{"compound": "H-covered Si(001)-2×1 with rebonded SB steps", "system": "reaction Ge2H6(g) + H* → GeH3* + GeH4(g) (exchange with a surface group; the molecule's Ge atom gives one of its own H atoms to the leaving group, and takes the surface's) at a surface Si atom that is rebonded to a step, 4.73 nm² cell", "method": "r2SCAN+rVV10", "zero-point correction to the adsorption energy before reaction [eV]": 0.01, "zero-point correction to the reaction energy (from the separated reactants to the separated products) [eV]": -0.02}
{"compound": "SiO₂(101) surface (α-cristobalite) bearing 4.9 OH/nm² as single silanols", "system": "reaction O-HfCl3* + Me2NNH2 → O-HfCl2(NHNMe2)* + HCl (co-reactant's ligand exchange; following O-H* + HfCl4 → O-HfCl3* + HCl; the grafted Hf is bonded to one O and one OH of the surface), cell cross-section 1.63 nm² parallel to the surface", "method": "r2SCAN+rVV10", "zero-point correction to the adsorption energy before reaction [eV]": 0.09, "zero-point correction to the reaction energy (from the separated reactants to the separated products) [eV]": -0.11}
{"compound": "hydroxylated m-HfO₂(001) with 7.6 bridging OH groups per nm²", "system": "reaction O-HfCl3* + H2O → O-HfCl2(OH)* + HCl (co-reactant's ligand exchange; following O-H* + HfCl4 → O-HfCl3* + HCl; the grafted Hf is bonded to two O and one OH of the surface; one surface proton has also moved), cell cross-section 1.06 nm² parallel to the surface", "method": "r2SCAN+rVV10", "zero-point correction to the adsorption energy before reaction [eV]": 0.11, "zero-point correction to the reaction energy (from the separated reactants to the separated products) [eV]": -0.08}
{"compound": "bare (0001) surface of β-Si₃N₄", "system": "reaction Hf(NMe2)4 → Hf(NMe2)3* + NMe2* (dissociative adsorption), cell cross-section 1.50 nm² parallel to the surface", "method": "r2SCAN+rVV10", "zero-point correction to the adsorption energy before reaction [eV]": 0.09}